Computed values

compound	case	method	remark	result
amorphous Ga-Zn oxide (Ga:Zn = 1:5)	O atom (bonded to 1 Ga and 3 Zn; 3.13 Å from the defect) at interstitial H (charge -1; as a hydroxyl; nearest metals Zn at 2.5 Å, Zn at 2.5 Å, Zn at 2.6 Å, Zn at 2.6 Å and Zn at 3.1 Å)	r²SCAN	not checked against measurements; a learned potential made the glass; metals trap two of the electrons, and in HSE06 such forms are almost never as stable as charge +1; includes a lasting rearrangement of the glass; without the cell's charged background, about 0.2 eV higher per unit of positive charge; with the core hole its sign may differ	O 1s binding energy shift in the initial-state approximation, relative to the O mean in the pristine film -0.22 eV; ΔE$_{B}$(O 1s, initial state) with respect to the same site in the defect-free cell -0.60 eV
polar orthorhombic (Pca21) Hf$_{0.5}$Zr$_{0.5}$O$_{2}$ with Al on 6.25% of the cation sites and compensating vacancies on 1.56% of the O sites	(111) film, -1% biaxial strain, one Hf$_{15}$Zr$_{15}$Al$_{2}$O$_{63}$ SQS, lowest-barrier unconstrained switching path found, 32 f.u.	PBEsol	not checked against measurements	transition-state energy for polarization switching, relative to the initial polar state 20.6 meV per formula unit
α-cristobalite SiO2(101) with 4.9 single silanols per nm²	reaction O-H* + SiMe3(NEt2) → O-SiMe3* + HNEt2 (first ligand exchange), 1.63 nm² cell	RPBE//r²SCAN+rVV10	r2SCAN+rVV10 missed its lab check on barriers; the saddle covers only part of the step	ΔE‡ (from the adsorbed state) 0.89 eV; relative energy of the transition state (zero = separated reactants) 1.10 eV; reverse barrier height with respect to the products in their adsorbed state 1.60 eV; overall activation energy, largest rise from any state to a later one, with desorption included 1.10 eV
PtSi growth on Si-terminated PtSi(011) (unit cell with b < a < c) by thermal ALD with Pt(CH$_{2}$CHCH$_{2}$)$_{2}$ dosed first and SiH$_{4}$ second	doses: 10 Pa for 2 s then 100 Pa for 10 s, with 5 s purges	a mean-field microkinetic model on RPBE//rev-vdW-DF2 (worse than guessing on published processes)	this model missed its lab check; growth from the precursor alone may be false; the model has no sink for the precursor's carbon, so any that stays limits growth; saturation is unsure, as dense layers rebuild the surface; self-limited growth, with solid C favoured; not yet steady	net Pt growth per cycle at 300 °C 0.15 atoms/nm²; net Si growth per cycle at 300 °C 0.15 atoms/nm²
reaction of [Zn(H$_{2}$O)$_{6}$]²⁺ with CO$_{3}$²⁻ in water to give [Zn(HCO$_{3}$)(OH)(H$_{2}$O)$_{3}$] and 2 H$_{2}$O	ligand, in any protonation state: carbonate	r²SCAN-D4/SMD//B3LYP-D4 with no outer waters	the same calculation in ωB97M-V/SMD missed its lab check; the method's mean absolute error on like measurements is 8.8 log units	log10 of the complex formation constant at 25 °C 16.1
H-passivated Si(111)	reaction PH3(g) + H* → PH2* + H2(g) (exchange with a surface group; the two bonds swap partners) at a surface Si atom, 1.15 nm² simulation cell	ωB97M-V//r²SCAN+rVV10 with a CCSD(T) cluster correction	not checked against measurements	adsorption energy before reaction (negative if bound) -0.16 eV; reaction energy with both reactants and products at infinite separation -0.28 eV; energy change from separated reactants to products still adsorbed on the surface -0.33 eV; desorption energy of the volatile product 0.05 eV
wurtzite Al0.75Sc0.25N with Ca on 2.08% of the cation sites and Zr on 2.08% of the cation sites	stress-free, one quasi-random Al34Sc12ZrCaN48 cell	PBEsol	not checked against measurements	unit-cell parameter a 3.250 angstrom; unit-cell edge c 5.010 angstrom
reaction Ru(C2H5)(Cp)* → Ru(C2H5)* + (Cp)* on Ru(10-15)	-	rev-vdW-DF2	this method missed its lab check	activation barrier relative to the adsorbed reactant 0.20 eV
bare Mo(110)	surface Mo atom (bonded to 10 Mo, and to C and O of the adsorbate; 0.1 Å above the adsorbate-free surface's top heavy atom; one of 2 alike) beside intact adsorbed CO, coverage 0.89 per nm²	r²SCAN on r²SCAN+rVV10 geometries	-	Bader atomic charge q(Mo) in the electronic ground state 0.25 e; q$_{Bader}$(Mo) with the core hole (hole charge included) -0.18 e; spread of the Mo 3d5/2 initial-state shifts across like atoms (highest minus lowest) 0.08 eV
single CO molecule on freestanding graphene with a pore formed by removing one six-carbon ring and capping each of the 6 edge atoms with one H	-	transition-state theory on rev-vdW-DF2 on r²SCAN+rVV10 geometries	not checked against measurements; rough, by a factor of ten or more; no tunnelling	log₁₀ of the per-pore translocation rate in s⁻¹ from gas at 25 °C and 1 bar -24.0; log₁₀ of the per-pore translocation rate in s⁻¹ from gas at 400 °C and 1 bar -7.9
gaseous Zn(OH)	name: hydroxozinc	ωB97M-V//ωB97X-D3(BJ)	-	cation energy change on optimisation from the neutral molecule's geometry -0.08 eV; energy of the optimised anion relative to the vertically formed anion -0.09 eV
InGaZnO$_{4}$ (amorphous, low density, 5.53 g/cm³)	In atom (with a share of the trapped electrons; neighbours O at 2.11 and 2.26 Å; nearest metal Ga at 2.91 Å; 2.31 Å from the defect) at an O vacancy holding one H (charge -1; as H on metal; the missing O was bonded to 1 In, 1 Ga and 2 Zn; nearest metals Zn at 1.9 Å, Ga at 1.9 Å, In at 2.3 Å, Zn at 2.4 Å and Ga at 3.5 Å)	HSE06 ΔSCF on r²SCAN geometries	not checked against measurements; a learned potential made the glass; it may ionize in a larger cell; metals trap two of the electrons, and in HSE06 such forms are almost never as stable as charge +1; without the cell's charged background, about 0.2 eV higher per unit of positive charge	E$_{B}$(In 3d) − ⟨E$_{B}$(In 3d, defect-free film)⟩ -0.55 eV